First-principles data

## C₈H₇Co₂O₆P (space group Cc)
r2SCAN+rVV10 results
calculated band gap energy Eg of the free-standing monolayer: 1.42 eV
calculated minimum spin-conserving direct band gap of the monolayer: 1.48 eV

## C₈H₈Cu₂Mo₄N₄O₁₃ (space group P1̄)
HSE06 results
calculated band gap energy Eg of the free-standing monolayer: 2.04 eV

## NaNpCl₆ (space group C2/m)
HSE06 results
calculated band gap energy Eg of the free-standing monolayer: 2.59 eV

## InCrSe₃ (space group Cmc2₁)
r2SCAN+rVV10 results
calculated band gap energy Eg of the free-standing monolayer: 1.21 eV
calculated Eg,dir (monolayer): 1.53 eV

## strontium astatide (space group P3̄m1)
HSE06 results
calculated band gap energy Eg of the free-standing monolayer: 4.49 eV

## DyTmGeI₂ (space group R3m)
HSE06 results
remark: 4f levels left out
calculated band gap energy Eg of the free-standing monolayer: 0.56 eV

## beryllium selenide (space group P3̄m1)
HSE06 results
calculated band gap energy Eg of the free-standing monolayer: 3.96 eV

## GdPuBr₆ (space group C2)
HSE06 results
calculated band gap energy Eg of the free-standing monolayer: 3.43 eV

## niobium pentoxide (space group P2₁/m)
HSE06 results
calculated band gap energy Eg of the free-standing monolayer: 4.40 eV

## LiMnI₃ (space group C2/m)
HSE06 results
calculated band gap energy Eg of the free-standing monolayer: 4.43 eV

## BiRuO₅ (space group P1)
HSE06 results
calculated band gap energy Eg of the free-standing monolayer: 1.19 eV

## PTeS₃ (space group P2₁/c)
HSE06 results
calculated band gap energy Eg of the free-standing monolayer: 2.25 eV

## Er2Te5O13 (space group P-1)
r2SCAN+rVV10 results
remark: 4f levels left out
calculated band gap energy Eg of the free-standing monolayer: 3.56 eV
calculated Eg,dir (monolayer): 3.60 eV

## Cr₂TaTe₆ (space group C2/m)
r2SCAN+rVV10 results
calculated band gap energy Eg of the free-standing monolayer: 0.00 eV

## Mg₂Al₂Te₅ (space group P3̄m1)
r2SCAN+rVV10 results
calculated band gap energy Eg of the free-standing monolayer: 1.34 eV
calculated Eg,dir (monolayer): 1.40 eV
calculated Eg (monolayer, with SOC): 1.08 eV

## manganese(II) chloride (space group R3̄m)
HSE06 results
calculated band gap energy Eg of the free-standing monolayer: 4.67 eV

## FeTaSe₄ (space group Pmn2₁)
r2SCAN+rVV10 results
calculated band gap energy Eg of the free-standing monolayer: 0.00 eV

## CaCl2·2H2O (space group Pbcn)
HSE06 results
calculated band gap energy Eg of the free-standing monolayer: 7.17 eV

## MnInBr₂Cl (space group P2₁/m)
r2SCAN+U+rVV10 results
calculated band gap energy Eg of the free-standing monolayer: 3.19 eV
calculated Eg,dir (monolayer): 3.36 eV

## sodium hexabromorhenate (space group R3̄)
HSE06 results
calculated band gap energy Eg of the free-standing monolayer: 3.03 eV

## Ge₃As₂P (space group C2/m)
HSE06 results
calculated band gap energy Eg of the free-standing monolayer: 2.22 eV

## Co₂MnO₆ (space group Cmce)
HSE06 results
calculated band gap energy Eg of the free-standing monolayer: 2.64 eV

## UP₂O₆F₂ (space group P3̄m1)
HSE06 results
calculated band gap energy Eg of the free-standing monolayer: 3.37 eV

## Bi₂TeS₅ (space group Cmcm)
HSE06 results
calculated band gap energy Eg of the free-standing monolayer: 1.31 eV

## PdTeBr₂ (space group P1̄)
HSE06 results
calculated band gap energy Eg of the free-standing monolayer: 1.74 eV

## phosphorus (space group Pmna)
HSE06 results
calculated band gap energy Eg of the free-standing monolayer: 1.53 eV

## germanium monoxide (space group Pbcm)
HSE06 results
calculated band gap energy Eg of the free-standing monolayer: 4.09 eV

## CuVP₂S₆ (space group P1)
r2SCAN+rVV10 results
calculated band gap energy Eg of the free-standing monolayer: 0.74 eV
calculated minimum spin-conserving direct band gap of the monolayer: 0.82 eV

## MgMnCl₆ (space group C2)
HSE06 results
calculated band gap energy Eg of the free-standing monolayer: 2.39 eV

## C₄H₆N₂O₇SSr (space group P1̄)
HSE06 results
calculated band gap energy Eg of the free-standing monolayer: 4.43 eV

## Sn₂SeS (space group P2₁/m)
HSE06 results
calculated band gap energy Eg of the free-standing monolayer: 1.83 eV

## C₄H₄CuN₃O₃ (space group Pnma)
HSE06 results
calculated band gap energy Eg of the free-standing monolayer: 2.36 eV